formula  space group  case  observed  theory  remark  result
Cu6WO12  R-3  -  -  r²SCAN  -  net magnetic moment μ 0.00 μ_B/atom
Ta4CN  P-3m1  -  -  r²SCAN  -  G-modulus 136 GPa; Young's modulus 351 GPa
LiSrVO4 (lithium strontium vanadium oxide)  I-4, tetragonal  -  -  r²SCAN  -  calculated bandgap energy 4.04 eV
ZrN  P63/mmc  -  ZrN (phase not stated): density 7.09 g/cm³ (cubic)  PBEsol  -  calculated density 7.41 g/cm³; E_compound − E_competing phases 15 meV/atom; D(EF) 0.36 per eV per atom
TaON  Pca21, orthorhombic  (010) slab  -  r²SCAN  -  surface energy per unit area 1.57 J/m²
rhombohedral HgMnO3  -  -  -  r²SCAN  -  max. atomic moment 2.49 μB; saturation magnetization 0.00 T; energy by which FM order is favored over the best competing order -16 meV per magnetic atom
Ba2LaNbO6 (barium lanthanum niobium oxide)  P21/c, monoclinic  -  -  r²SCAN  -  net magnetic moment μ 0.00 μ_B/atom
LuScO3 (lutetium scandium oxide)  R-3, rhombohedral  -  -  r²SCAN  -  net magnetic moment μ 0.00 μ_B/atom
W2Re4B3 (tungsten rhenium boride)  Ima2, orthorhombic  (211) slab  -  r2SCAN+rVV10  -  surface energy per unit area 3.41 J/m²
Lu4HfMo3O14 (lutetium hafnium molybdenum oxide)  R-3, rhombohedral  -  -  r2SCAN+U  -  calculated density 8.60 g/cm³; E_compound − E_competing phases 28 meV/atom
ZnAl2GeN4  P-42m  -  -  r²SCAN  -  volume 10.8 A^3/atom
zircon-type NbBO4  -  -  -  PBEsol, quasi-harmonic to first order  -  αc (300 K, PBEsol) 3.0 ×10⁻⁶ K⁻¹
RbKPt  Pnma  -  -  r2SCAN+rVV10  -  calculated direct gap Eg^dir 1.67 eV
NiZr(BO3)2  R-3, rhombohedral  temperature: 300  -  r2SCAN+U  without scattering by spins  largest eigenvalue of κ_lat (r2SCAN+U, phonon BTE, T = 300 K) 9.42 W m-1 K-1; average lattice thermal conductivity of the isotopically pure crystal at 300 K (BTE, r2SCAN+U) 9.23 W m-1 K-1; BTE-calculated LTC along the a axis at 300 K using r2SCAN+U 9.42 W m-1 K-1; r2SCAN+U phonon thermal conductivity in the b direction at 300 K from the Boltzmann transport equation 9.42 W m-1 K-1; c-axis lattice thermal conductivity at 300 K from the Boltzmann transport equation with r2SCAN+U 8.05 W m-1 K-1
Li2BaBe4P4  I4/mmm  temperature: 300  -  Boltzmann equation in PET-MAD, on a structure that the potential relaxed and DFT didn't  -  average phonon thermal conductivity at 300 K from Boltzmann transport with an ML potential 4.10 W m-1 K-1; MLIP-BTE average κ_lat at 300 K with no isotope scattering 4.15 W m-1 K-1; average phonon linewidth-to-frequency ratio at 300 K from the Boltzmann transport equation with a machine-learned interatomic potential 3.36 %; ratio of coherences' conductivity κC to total lattice thermal conductivity at 300 K (Boltzmann equation, machine-learned force field) 6.56 %; τ_4ph⁻¹/τ_tot⁻¹ for heat-carrying phonons at T = 300 K (machine-learned potential, Boltzmann equation) 12.9 %; MLIP-BTE mean free path Λ50 at 50% thermal conductivity accumulation at 300 K 8.0 nm
Sr2La3C10 (strontium lanthanum carbide)  I4/mmm, tetragonal  -  -  r²SCAN  -  minimum plasma energy over polarizations 2.11 eV; ratio of the second-largest to the largest principal plasma energy 1; fraction of incident solar radiation absorbed by a flat surface 43 %; T_vis (daylight, 10 nm thick film) 91 %; LSPR quality factor −ε′/ε″ (λ = 633 nm) 1.36; R(633 nm) 56 %
Ag2MgSiTe4  I-42m, tetragonal  temperature: 600, bands: hse06, carriers: electrons, doping: 19  -  phonons at Γ and the response to a field (r2SCAN+rVV10)  -  AMSET input static dielectric constant ε0 9.8; effective polar-optical-phonon (POP) energy 28 meV
KReO4 (potassium rhenium oxide)  I41/amd, tetragonal  -  -  r²SCAN  -  net magnetic moment μ 0.00 μ_B/atom
MnP-type NiSi  -  -  -  r²SCAN  -  line resistivity at 8 nm linewidth and 300 K (square cross-section, r2SCAN) 17.1 μΩ-cm
Lu2IBr5  C2, monoclinic  -  -  r²SCAN  -  G-modulus 3 GPa; Young's modulus 7 GPa
Ba3Pd2S (barium palladium sulfide)  P63/mmc, hexagonal  -  -  r²SCAN  -  ΔEf -1.10 eV per atom
GaSiCN  R3m, rhombohedral  -  -  r²SCAN  -  K0 212 GPa
TbPdSn  Pnma  -  -  Meep, on r2SCAN  -  extinction ratio of the wire-grid polariser at a wavelength of 365 nm 24.0 dB; TM transmittance of the wire-grid polarizer at 365 nm 66 %
TiCu3Si2  P4/nmm  -  -  r²SCAN  -  net magnetic moment μ 0.00 μ_B/atom
Li-Ba-Sn compound LiBaSn  P63/mmc, hexagonal  -  -  r²SCAN  -  ΔEf -0.55 eV per atom
CrVWO6  P42nm  -  -  r2SCAN+U  -  K0 228 GPa
Ir-Ga-Al compound Ir3Ga4Al  P-4n2, tetragonal  -  -  r²SCAN  -  K0 183 GPa
As2S3  C2, monoclinic  -  As2S3 (α, orpiment, P21/c): formation enthalpy -85.8 kJ/mol (298.15 K)  r2SCAN+rVV10  -  ΔEf -0.16 eV per atom
LiBeSb (lithium beryllium antimonide)  F-43m, cubic  (210) slab  -  r²SCAN  -  surface energy per unit area 0.95 J/m²
AgCuGa2O4 (silver copper gallium oxide)  P-6m2, hexagonal  -  -  r²SCAN  -  volume 11.5 A^3/atom
Ag5Pb2O6  P-31m  (21-30) surface  -  r²SCAN  -  surface energy per unit area 0.67 J/m²
In3TaS2 (indium tantalum sulfide)  R3m, rhombohedral  -  -  r2SCAN+rVV10  -  calculated bandgap energy 0.00 eV